{"compound": "Ba5Mg", "space_group": "P-62m, no. 189", "method": "PET-OMat-S (machine-learned potential)", "remark": "without LO-TO splitting", "highest-frequency Γ mode without LO–TO splitting [cm^-1]": 86}
{"compound": "RuSb4", "space_group": "C2221", "method": "PBEsol", "remark": "without LO-TO splitting", "highest-frequency Γ mode without LO–TO splitting [cm^-1]": 231}
{"compound": "Pb7S5SeTe", "space_group": "R3m, no. 160", "method": "MACE-MPA-0 (machine-learned potential)", "remark": "without LO-TO splitting", "highest-frequency Γ mode without LO–TO splitting [cm^-1]": 260}
{"compound": "Lu3O4At", "space_group": "P4/mmm, no. 123", "method": "PET-MAD-S 1.6 (machine-learned potential)", "remark": "without LO-TO splitting", "highest-frequency Γ mode without LO–TO splitting [cm^-1]": 550}
{"compound": "V5Mn4Cu", "space_group": "P4/mmm, no. 123", "method": "MACE-MPA-0 (machine-learned potential)", "remark": "without LO-TO splitting", "highest-frequency Γ mode without LO–TO splitting [cm^-1]": 307}
{"compound": "V2FeIr9", "space_group": "P4/mmm, no. 123", "method": "PBEsol", "remark": "not the ground state; without LO-TO splitting", "highest-frequency Γ mode without LO–TO splitting [cm^-1]": 266}
{"compound": "HgZn5Se4Te2", "space_group": "P31m, no. 157", "method": "SevenNet-l3i5 (machine-learned potential)", "remark": "without LO-TO splitting", "highest-frequency Γ mode without LO–TO splitting [cm^-1]": 199}
{"compound": "Fe5Pt4Ni", "space_group": "P4/mmm, no. 123", "method": "EAM (force field)", "remark": "without LO-TO splitting", "highest-frequency Γ mode without LO–TO splitting [cm^-1]": 293}
{"compound": "RuRhNiAg", "space_group": "Cmm2, no. 35", "method": "PET-OMat-S (machine-learned potential)", "remark": "without LO-TO splitting", "highest-frequency Γ mode without LO–TO splitting [cm^-1]": 262}
{"compound": "Zn3Lu4Ga", "space_group": "P4/mmm, no. 123", "method": "PET-OMAD-S (machine-learned potential)", "remark": "without LO-TO splitting", "highest-frequency Γ mode without LO–TO splitting [cm^-1]": 150}
{"compound": "ordered Ga0.625Al0.375P", "space_group": "Amm2, no. 38", "method": "PET-OMAD-S (machine-learned potential)", "remark": "without LO-TO splitting", "highest-frequency Γ mode without LO–TO splitting [cm^-1]": 437}
{"compound": "Al5Ga3Sb4As4", "space_group": "Cm", "method": "PBEsol", "remark": "without LO-TO splitting", "highest-frequency Γ mode without LO–TO splitting [cm^-1]": 375}
{"compound": "La6Pt2Au", "space_group": "P-31m, no. 162", "method": "vdW-DF3-opt1", "remark": "without LO-TO splitting", "highest-frequency Γ mode without LO–TO splitting [cm^-1]": 130}
{"compound": "PtAg3Cu4", "space_group": "Pmm2, no. 25", "method": "EAM (force field)", "remark": "without LO-TO splitting", "highest-frequency Γ mode without LO–TO splitting [cm^-1]": 218}
{"compound": "Rb2KNbO4", "space_group": "I-42m, no. 121", "method": "r2SCAN", "remark": "without LO-TO splitting", "highest-frequency Γ mode without LO–TO splitting [cm^-1]": 810}
{"compound": "Co2Cu2Ni3", "space_group": "R3m", "method": "EAM (force field)", "remark": "without LO-TO splitting", "highest-frequency Γ mode without LO–TO splitting [cm^-1]": 310}
{"compound": "HfTa2C", "space_group": "Cmmm", "method": "MACE-MPA-0 (machine-learned potential)", "remark": "without LO-TO splitting", "highest-frequency Γ mode without LO–TO splitting [cm^-1]": 463}
{"compound": "AgCuIn2Te4", "space_group": "I-42m, no. 121", "method": "PET-OMat-S+D3(BJ) (machine-learned potential)", "remark": "without LO-TO splitting", "highest-frequency Γ mode without LO–TO splitting [cm^-1]": 177}
{"compound": "Ir5Ag", "space_group": "P4/mmm, no. 123", "method": "MACE-MPA-0 (machine-learned potential)", "remark": "without LO-TO splitting", "highest-frequency Γ mode without LO–TO splitting [cm^-1]": 165}
{"compound": "Cu5Zn4Pb", "space_group": "P4/mmm", "method": "PBEsol", "remark": "without LO-TO splitting", "highest-frequency Γ mode without LO–TO splitting [cm^-1]": 202}
{"compound": "UNi2In", "space_group": "Fm-3m, no. 225", "method": "SevenNet-l3i5 (machine-learned potential)", "remark": "without LO-TO splitting", "highest-frequency Γ mode without LO–TO splitting [cm^-1]": 147}
{"compound": "calcium hexafluoroplumbate(IV)", "space_group": "R-3, no. 148", "method": "PET-MAD-S 1.6+D3(BJ) (machine-learned potential)", "remark": "without LO-TO splitting", "highest-frequency Γ mode without LO–TO splitting [cm^-1]": 535}
{"compound": "Sr2Bi2O7", "space_group": "C2/m", "method": "PET-OMat-S (machine-learned potential)", "remark": "without LO-TO splitting", "highest-frequency Γ mode without LO–TO splitting [cm^-1]": 650}
{"compound": "Zr2BC", "space_group": "Cmcm, no. 63", "method": "PBEsol", "remark": "without LO-TO splitting", "highest-frequency Γ mode without LO–TO splitting [cm^-1]": 664}
{"compound": "MoPdTe4", "space_group": "P2_1/c, no. 14", "method": "PBEsol", "remark": "without LO-TO splitting", "highest-frequency Γ mode without LO–TO splitting [cm^-1]": 218}
{"compound": "C8O4Te2", "space_group": "Pnnm", "system": "+1% biaxial strain in the (001) plane", "method": "rVV10", "remark": "without LO-TO splitting", "highest-frequency Γ mode without LO–TO splitting [cm^-1]": 1735}
{"compound": "Mo2IrCo", "space_group": "P4/mmm, no. 123", "method": "MACE-MPA-0 (machine-learned potential)", "remark": "without LO-TO splitting", "highest-frequency Γ mode without LO–TO splitting [cm^-1]": 199}
{"compound": "Cu2Sc2SiGeSe8", "space_group": "C2", "method": "SevenNet-0+D3(BJ) (machine-learned potential)", "remark": "without LO-TO splitting", "highest-frequency Γ mode without LO–TO splitting [cm^-1]": 381}
{"compound": "Ga2AlB2N5", "space_group": "R3m", "method": "PET-MAD-S 1.6 (machine-learned potential)", "remark": "without LO-TO splitting", "highest-frequency Γ mode without LO–TO splitting [cm^-1]": 1218}
{"compound": "ScTiRuIn", "space_group": "P4mm, no. 99", "method": "PBEsol", "remark": "without LO-TO splitting", "highest-frequency Γ mode without LO–TO splitting [cm^-1]": 299}
{"compound": "RbTe", "space_group": "Pbam, no. 55", "system": "uniaxial strain ∥ [100]: +0.8%", "method": "PBEsol", "remark": "without LO-TO splitting", "highest-frequency Γ mode without LO–TO splitting [cm^-1]": 158}
{"compound": "TiTaWCo", "space_group": "F-43m", "method": "MACE-MPA-0 (machine-learned potential)", "remark": "without LO-TO splitting", "highest-frequency Γ mode without LO–TO splitting [cm^-1]": 214}